Calculated properties

Formula; Symmetry; Method; Result
Sr2NBr; #194; r2SCAN+rVV10; "effective mass of conduction electrons within the a–b plane 0.59 m0; me*[001] 0.93 m0"
Tl2SbOF5; #107; r2SCAN+rVV10; "effective mass of conduction electrons within the a–b plane 0.56 m0; me*[001] 1.3 m0"
LiMg3P3O11; #62; r²SCAN; "effective mass of electrons along the crystallographic b axis 0.47 m0; effective mass of electrons along the crystallographic a axis 0.51 m0; me*[001] 0.53 m0"
CH3Cl3Sn; #62; r2SCAN+rVV10; "effective mass of electrons along the crystallographic a axis 0.73 m0; effective mass of electrons along the crystallographic b axis 0.73 m0; me*[001] 0.89 m0"
NiC6N2H4Br2; Pmc21; r2SCAN+rVV10; "effective mass of electrons along the crystallographic a axis 2.1 m0; me*[001] 4.6 m0; effective mass of electrons along the crystallographic b axis 6.6 m0"
CrFeO2F2; #25; r2SCAN+U+rVV10; effective mass of electrons along the crystallographic a axis 1.4 m0
NaKSe; #62; r2SCAN+rVV10; "me*[001] 0.26 m0; effective mass of electrons along the crystallographic a axis 0.27 m0; effective mass of electrons along the crystallographic b axis 0.28 m0"
RbZn2BO3Br2; #155; r²SCAN; "effective mass of conduction electrons within the a–b plane 0.46 m0; me*[001] 0.43 m0"
CsYSnTe3; P21/m; r2SCAN+rVV10; "effective mass of electrons along the crystallographic b axis 0.15 m0; electron effective mass at 6° from the a axis 1.2 m0; electron effective mass in a direction tilted 6 degrees from the perpendicular to the ab plane 9.3 m0"
GaYCa2Te5; #36; r2SCAN+rVV10; "effective mass of electrons along the crystallographic a axis 0.15 m0; me*[001] 0.27 m0; effective mass of electrons along the crystallographic b axis 4.8 m0"
C18H18ClNOS; #2; r2SCAN+rVV10; "electron effective mass at 4° from the a axis 4.8 m0; electron effective mass at 9° from the normal to the ac plane 16 m0"
NpCa3Li2O6; #12; r²SCAN; effective mass of electrons along the crystallographic a axis 29 m0
CoZnSi2O6; #61; r2SCAN+U; effective mass of electrons along the crystallographic a axis 44 m0
NbVO4; I41md; r2SCAN+U; "effective mass of conduction electrons within the a–b plane 2.1 m0; me*[001] 5.1 m0"
C2H4N4O3S; #14; r2SCAN+rVV10; "electron effective mass in a direction tilted 18 degrees from the perpendicular to the ab plane 1.3 m0; effective mass of electrons along the crystallographic b axis 1.5 m0; electron effective mass at 18° from the a axis 2.4 m0"
W2CuCaO8; #2; r²SCAN; "electron effective mass at 9° from the b axis 2.9 m0; electron effective mass m* along a direction tilted 17° from the reciprocal axis a* 9.8 m0; electron effective mass in a direction tilted 10 degrees from the perpendicular to the ab plane 37 m0"